First-principles data

We ran HSE06 on r²SCAN geometries on an O atom (bonded to 3 In and 1 Ga; 2.97 Å from the defect) at an O vacancy holding one H (charge +1; as H on metal; the missing O was bonded to 3 In and 1 Zn; nearest metals Zn at 2.1 Å, In at 2.1 Å, In at 2.6 Å, In at 2.8 Å and Ga at 3.0 Å) in amorphous InGaZnO4 (remark: such values missed their lab check; a learned potential made the glass; the structure isn't a minimum in HSE06) and found that its ¹⁷O quadrupolar coupling constant C_Q is 3.35 MHz.